DFT results

NbPt2SSe5 in P3m1 was studied in rev-vdW-DF2, where its density equals 7.910 g/cm³, its mean distance to the nearest neighbour equals 2.532 Å, its lattice constant a equals 3.656 Å, its lattice constant c equals 16.50 Å and its mean distance from the Nb site to its 6 nearest neighbours equals 2.594 Å.

Within PBEsol, Co2 Cu3 Ni2 Pt1 in Fmmm, orthorhombic is found to have a density of 11.25 g/cm³, a mean distance to the nearest neighbour of 2.510 Å, a lattice constant a of 7.034 Å, a lattice constant b of 7.166 Å, a lattice constant c of 7.273 Å and a mean distance from the Cu site to its 12 nearest neighbours of 2.531 Å.

Al3 N4 Sc1 in Amm2, orthorhombic (C2 ordering) was studied in r²SCAN, where its density equals 3.306 g/cm³, its mean distance to the nearest neighbour equals 1.915 Å, its lattice constant a equals 3.174 Å, its lattice constant b equals 6.389 Å and its lattice constant c equals 9.013 Å.

Mn5Ga2Sn in I-4m2 was studied in PBEsol (remark: not the ground state), where its density equals 8.372 g/cm³, its mean distance to the nearest neighbour equals 2.568 Å, its lattice constant a equals 3.867 Å, its lattice constant c equals 14.13 Å and its mean distance from the Sn site to its 12 nearest neighbours equals 2.699 Å.

YCr3Ni2 in P6/mmm was studied in PBEsol, where its density equals 7.344 g/cm³, its mean distance to the nearest neighbour equals 2.478 Å, its lattice constant a equals 4.742 Å, its lattice constant c equals 4.207 Å and its mean distance from the Cr site to its 8 nearest neighbours equals 2.440 Å.

Cu1 Nb2 Ru1 in P4/mmm, tetragonal was studied in r²SCAN, where its density equals 9.485 g/cm³, its mean distance to the nearest neighbour equals 2.710 Å, its lattice constant a equals 3.248 Å and its mean distance from the Nb site to its 14 nearest neighbours equals 2.897 Å.

Within r2SCAN+D3(BJ), S1 Se5 V3 in Cm, monoclinic is found to have a density of 5.388 g/cm³, a mean distance to the nearest neighbour of 2.440 Å, a lattice constant a of 12.75 Å, a lattice constant b of 3.303 Å, a lattice constant c of 9.915 Å and a β of the conventional cell of 121.1 °.

VFe2 in I4/mmm was studied in r²SCAN (remark: doubtful), where its density equals 7.339 g/cm³, its mean distance to the nearest neighbour equals 2.516 Å, its lattice constant a equals 2.940 Å, its lattice constant c equals 8.515 Å and its mean distance from the Fe site to its 14 nearest neighbours equals 2.684 Å.

Co2 Gd3 Zn1 in P4/mmm, tetragonal was studied in PBEsol (remark: doubtful), where its density equals 9.302 g/cm³, its mean distance to the nearest neighbour equals 2.898 Å, its lattice constant a equals 3.356 Å, its lattice constant c equals 10.38 Å and its mean distance from the Gd site to its first shell of neighbours equals 3.097 Å.

Ti3S5 in C2/c was studied in r²SCAN, where its density equals 3.467 g/cm³, its mean distance to the nearest neighbour equals 2.389 Å, its lattice constant a equals 11.74 Å, its lattice constant b equals 5.954 Å, its lattice constant c equals 9.005 Å and its β of the conventional cell equals 112.3 °.

Within PBEsol, Ta2MnNi in P4/mmm is found to have a density of 14.13 g/cm³, a mean distance to the nearest neighbour of 2.621 Å, a lattice constant a of 3.038 Å, a lattice constant c of 6.055 Å and a mean distance from the Ni site to its 14 nearest neighbours of 2.810 Å.

Within r²SCAN, Mo5 Ta1 Ti2 in P4/mmm, tetragonal is found to have a density of 9.870 g/cm³, a mean distance to the nearest neighbour of 2.742 Å, a lattice constant a of 6.335 Å and a lattice constant c of 6.342 Å.

Within HSE06, Ag1 Ba1 Hf1 Na1 S4 in P-42_1m, tetragonal is found to have a density of 4.598 g/cm³, a mean distance to the nearest neighbour of 2.568 Å, a lattice constant a of 7.083 Å and a lattice constant c of 8.276 Å.

B6 N1 P3 Sb2 in P3m1, trigonal was studied in r²SCAN, where its density equals 4.448 g/cm³, its mean distance to the nearest neighbour equals 1.919 Å, its lattice constant a equals 3.319 Å, its lattice constant c equals 16.25 Å and its mean distance from the N site to its 4 nearest neighbours equals 1.867 Å.

Within HSE06+D3, molybdenum(VI) fluoride in P-31m, trigonal is found to have a density of 3.269 g/cm³, a mean distance to the nearest neighbour of 1.822 Å, a shortest distance from Mo to its first shell of neighbours of 1.822 Å and a longest distance from Mo to its first shell of neighbours of 1.822 Å. Experiment gives MoF6 (orthorhombic, Pnma) a density of 3.393 g/cm³ (173.83 K).

Al1 Na1 S2 in P-3m1, trigonal was studied in PBEsol, where its density equals 2.656 g/cm³, its mean distance to the nearest neighbour equals 2.535 Å, its lattice constant a equals 3.530 Å, its lattice constant c equals 6.612 Å and its mean distance from the S site to its 3 nearest neighbours equals 2.433 Å.

Within HSE06, Al2 As1 S6 Sb1 Se2 in P1, triclinic is found to have a density of 3.102 g/cm³, a mean distance to the nearest neighbour of 2.254 Å, a lattice constant a of 6.158 Å, a lattice constant b of 6.272 Å, a lattice constant c of 8.377 Å and a mean distance from the Al site to its 4 nearest neighbours of 2.296 Å.

Within r²SCAN, Mn1 Nb1 Ni2 in I4/mmm, tetragonal is found to have a density of 8.642 g/cm³, a mean distance to the nearest neighbour of 2.604 Å, a lattice constant a of 3.683 Å, a lattice constant c of 7.514 Å and a mean distance from the Nb site to its 12 nearest neighbours of 2.622 Å.

dibarium trisilicate in C2/m, monoclinic was studied in HSE06, where its density equals 4.570 g/cm³, its mean distance to the nearest neighbour equals 1.765 Å, its lattice constant a equals 12.08 Å, its lattice constant b equals 6.612 Å, its lattice constant c equals 4.736 Å and its β of the conventional cell equals 110.7 °. Experiment gives Ba2Si3O8 (phase not stated) a density of 3.93 g/cm³ (given as specific gravity).

Pd2 Ru1 Sc4 Zn1 in R-3m, rhombohedral was studied in r²SCAN, where its density equals 6.594 g/cm³, its mean distance to the nearest neighbour equals 2.779 Å, its lattice constant a equals 4.623 Å, its lattice constant c equals 22.82 Å and its mean distance from the Ru site to its 8 nearest neighbours equals 2.795 Å.

Ba4 Ni1 O8 Ta1 in Cmmm, orthorhombic was studied in r²SCAN, where its density equals 7.031 g/cm³, its mean distance to the nearest neighbour equals 2.189 Å, its lattice constant a equals 5.739 Å, its lattice constant b equals 13.20 Å, its lattice constant c equals 5.720 Å and its mean distance from the Ta site to its 6 nearest neighbours equals 1.998 Å.

O4 Sn1 Zr1 in Pmm2, orthorhombic was studied in HSE06, where its density equals 6.090 g/cm³, its mean distance to the nearest neighbour equals 2.070 Å, its lattice constant a equals 6.792 Å, its lattice constant b equals 6.826 Å and its lattice constant c equals 6.444 Å.

La9Rh2Sn3 in P-3m1 was studied in r²SCAN, where its density equals 6.647 g/cm³, its mean distance to the nearest neighbour equals 2.935 Å, its lattice constant a equals 7.526 Å, its lattice constant c equals 9.229 Å and its mean distance from the Rh site to its 6 nearest neighbours equals 2.731 Å.

Within r²SCAN, Tl2CdPbS4 in I-42m is found to have a density of 6.704 g/cm³, a mean distance to the nearest neighbour of 2.739 Å, a lattice constant a of 7.878 Å, a lattice constant c of 6.837 Å and a mean distance from the Pb site to its 4 nearest neighbours of 2.521 Å.